r2SCAN predicts that a Zn atom (bonded to 4 O; 3.10 Å from the defect) at two interstitial H from a split H2 (charge 0; as one H on metal and a hydroxyl; the metals nearest to either H are Zn at 1.6 Å, Zn at 1.7 Å, In at 2.6 Å, Zn at 2.6 Å and In at 2.6 Å) in amorphous indium zinc oxide with an atomic In:Zn ratio of 2:1 (remark: not checked against measurements; a learned potential made the glass; with the core hole its sign may differ) has an initial-state chemical shift of the Zn 1s binding energy from its mean in the defect-free film of -0.46 eV and an initial-state zinc 1s core-electron binding energy minus that of the same atom without the defect of 0.01 eV.
r2SCAN gives a Ga atom (bonded to 6 O; to 5 O without the defect; 3.58 Å from the defect) at interstitial H (charge -1; as a hydroxyl; nearest metals Ga at 2.3 Å, Ga at 2.5 Å, Ga at 2.6 Å, Ga at 2.7 Å and Ga at 2.7 Å) in amorphous indium gallium oxide with an atomic In:Ga ratio of 1:5 (remark: such values missed their lab check; a learned potential made the glass; metals trap two of the electrons, and in HSE06 such forms are almost never as stable as charge +1; includes a lasting rearrangement of the glass) a ⁷¹Ga quadrupole coupling constant (C_Q) of -10.0 MHz and an asymmetry parameter η of the electric field gradient tensor of 0.29.
r2SCAN predicts that an N vacancy with added H and F near the interface of Al2O3 on GaN(0001) (1.5 Å into the GaN from interface 1, the Ga face, (0001), of GaN against Al2O3) (remark: one site in one model; one charge is only metastable; includes a wider rearrangement of the stack; an unsure charge correction; the same calculation in HSE06 missed its lab check) has a (-1/-3) charge transition level above the VBM of GaN of 3.11 eV and a (-2/-3) charge transition level above the VBM of GaN of 3.12 eV.
ωB97M-V/C-PCM//B3LYP-D4 predicts that aqueous-phase rupture of the Ge–O linkage in Ge(OH)3-OSiH3, a cluster mimicking the oxide on SiGe, by the OH⁻ anion (no explicit water beyond the model, etchant concentration 1 mol·L⁻¹, associative mechanism) (remark: this method missed its lab check; the change with temperature is unreliable; with so few waters the barrier may be far off) has a base-10 logarithm of the per-bond Eyring rate in s⁻¹ at 80 °C and an etchant concentration of 1 mol L⁻¹ of 7.6.
rev-vdW-DF2 predicts that a 5-atom Au cluster on monolayer 1T-SnS2 (lowest form found, unreacted with the surface) (remark: the same calculation in r2SCAN+rVV10 missed its lab check; rests on an intact structure that is metastable against reacting with the surface) has a per-atom dissociation energy of the supported cluster into isolated adatoms of 0.75 eV and an energy cost of splitting off one atom as an isolated adatom of 1.33 eV.
RPBE//rev-vdW-DF2 predicts that the loss of one H atom from adsorbed CH3CH2OH to the Ru(0001) surface, leaving CH3CHOH* and H*, at a fluorine precoverage of 11.8 atoms per nm² (in-plane cell area 1.02 nm²) (remark: not checked against measurements; includes a transfer of charge that depends on the cell, and is probably overstated) has a ΔEr (each adsorbed species calculated separately) of -0.02 eV.
RPBE//rev-vdW-DF2 predicts that Ir(Me-amd) adsorbed on Si-terminated IrSi(011) (axes b < a < c) precovered with 15.3 Si per nm² (1.57 nm² cell, Me-amd: N,N'-dimethylacetamidinate) (remark: the same calculation in rev-vdW-DF2 missed its lab check on clean surfaces; the surface itself rearranges; the layer rearranges into a higher form than its reference, and a lower one may exist; the layer is metastable) has a formation energy taking Ir(s), CH4(g), NH3(g) and H2(g) as the reference states of 3.37 eV and a weakening of adsorption relative to the clean surface (positive if weaker) of -1.75 eV.
PBEsol on HSE06 geometries gives a calcium substitutional on silicon in 4H-silicon carbide [P6_3mc] (4H polytype, charge -1, spin 1/2, on the quasi-cubic site of Si, about Cs symmetry, nucleus: Si with 4 C at 1.85 to 1.89 Å, 4.44 Å from the atom with the most spin, mean of 2 alike) (remark: rough, as it's sensitive to the k-mesh; the isotropic part lacks core polarization) a Fermi-contact hyperfine coupling a for silicon-29 of -0.85 MHz and a b(²⁹Si) (A∥ = a + 2b) of -2.44 MHz.
HSE06 ΔSCF on r²SCAN+rVV10 geometries predicts that a C atom (bonded to 2 H, N and C) of intact adsorbed EtNH2 on amorphous Al2O3 with 7.2 OH per nm² (coverage 0.90 per nm²) (remark: not checked against measurements; one small patch, and a learned potential made the glass; the surface is metastable, as it has a lower form) has a core-level C 1s binding-energy shift (relative to C bonded to 2 H, N and C in gaseous EtNH2) of 0.23 eV.
rev-vdW-DF2 predicts that an ordered monolayer of the sulfonic acid C12H26O3S (R-SO3H → RSO3* + H*, R = dodecyl, H* on a surface anion) on bare rutile SnO2(110) (4.66 molecules per nm², 2 per cell) (remark: not checked against measurements; sensitive to the slab's thickness; not every molecule is bonded to the surface) has a ΔE_rxn per molecule (vs uncoated surface + gas, negative if favourable) of -3.00 eV and a ΔE_rxn per unit area (vs uncoated surface + gas, negative if exothermic) of -14.0 eV/nm².
rev-vdW-DF2//r²SCAN+rVV10 gives the etch step (*Si)(*SiH)2Si• + PF5(g) → (*Si)(*SiH)2SiF + PF4(g) (the dangling bond taking F from PF5) on Si(110), with one H on each top Si atom (1.25 nm² cell) (remark: r2SCAN+rVV10 missed its lab check on barriers; semilocal DFT tends to lower or remove radicals' barriers) an activation energy Ea with respect to the adsorbed reactant state of 0.36 eV, a transition state energy ETS referenced to the free reactants of 0.14 eV, a ΔE‡_rev (adsorbed products → TS) of 0.78 eV and a largest forward energy span between any two states of the reaction profile, including desorption of 0.36 eV.
PBEsol (partly with r²SCAN force constants) + T-matrix and Boltzmann transport predicts that an arsenic substitutional on oxygen in indium gallium zinc oxide [R3m] (ordered cell, O site with 1×Ga + 3×Zn coordination, neutral charge state, 1 unpaired e⁻, 1e20 defects/cm³, at 300 K, RTA solution of the BTE) (remark: the same calculation in r2SCAN missed its lab check; leaves out scattering by the defect's spin or reorientation; the real, disordered material conducts heat much less well) has a phonon frequency at 50% cumulative lattice thermal conductivity of 1.2 THz and a Λph at 50% cumulative κph of 190 nm.